First-principles data

reactant complex of the gas-phase reaction Ru(cymene) + C6H5OH → RuH(OC6H5)(cymene), triplet; second reactant: a molecular model of a phenolic hydroxyl; surface modeled: an oxidised carbon mask, or a resist; cymene: p-cymene; ωB97X-D3(BJ); H-O distance (bond that the reaction breaks): 0.97 Å; H-O Mayer bond order (bond that the reaction breaks): 0.95; Ru-H distance (bond that the reaction forms): 3.33 Å; Ru-H Mayer bond order (bond that the reaction forms): 0.00; Ru-O distance (bond that the reaction forms): 3.11 Å; Ru-O Mayer bond order (bond that the reaction forms): 0.00
protonolysis reaction Rh(OH)Cl₂(g) + H₂O(g) → Rh(OH)₂Cl(g) + HCl(g); ωB97X-D3(BJ); H-O distance (reacting bond in the second reactant): 0.96 Å; H-O Mayer bond order (reacting bond in the second reactant): 1.00
an intermediate of the gas-phase silylation Ir(hfac)(CO)2 + SiH4 → Ir(SiH3)(CO)2 + Hhfac, singlet, whose only reacting bonds are the old Ir-O and the new Ir-Si; Hhfac: hexafluoroacetylacetone (enol), hfac: hexafluoroacetylacetonate; ωB97X-D3(BJ); H-O distance (bond that the reaction forms): 2.58 Å; H-O Mayer bond order (bond that the reaction forms): 0.00
the transition state of the gas-phase silylation Ni(dmap)2 + SiH2Cl2 → Ni(SiHCl2)(dmap) + Hdmap, triplet path, step 2 of 2; Hdmap: 1-dimethylamino-2-propanol, dmap: 1-dimethylamino-2-propoxide; ωB97X-D3(BJ); H-O distance (bond that the reaction forms): 1.01 Å; H-O Mayer bond order (bond that the reaction forms): 0.77
the transition state of the gas-phase protolysis Si(OCH3)(OH)3 + H2O → Si(OH)4 + CH3OH, singlet path; ωB97X-D3(BJ); H-O distance (forming bond): 1.13 Å; H-O Mayer bond order (forming bond): 0.57
the reactant complex of the gas-phase protolysis Cu(hfac)(cod) + CH3OH → Cu(CH3O)(cod) + Hhfac, singlet; Hhfac: hexafluoroacetylacetone (enol), cod: 1,5-cyclooctadiene, hfac: hexafluoroacetylacetonate; ωB97X-D3(BJ); H-O distance (bond that the reaction forms): 1.90 Å; H-O Mayer bond order (bond that the reaction forms): 0.03
reactant complex of the gas-phase reaction MoCp2 + Si(OOH)(OSiH3)3 → MoH(OOSi(OSiH3)3)Cp2, triplet; second reactant: a molecular model of a hydroperoxide; surface modeled: silica; ωB97X-D3(BJ); H-O distance (bond that the reaction breaks): 0.99 Å; H-O Mayer bond order (bond that the reaction breaks): 0.89; Mo-H distance (bond that the reaction forms): 2.57 Å; Mo-H Mayer bond order (bond that the reaction forms): 0.07; Mo-O distance (bond that the reaction forms): 3.53 Å; Mo-O Mayer bond order (bond that the reaction forms): 0.00
gas-phase protolysis NiCp(NO) + HCOOH → Ni(HCOO)(NO) + CpH; ωB97X-D3(BJ); H-O distance (reacting bond in the second reactant): 0.97 Å; H-O Mayer bond order (reacting bond in the second reactant): 0.95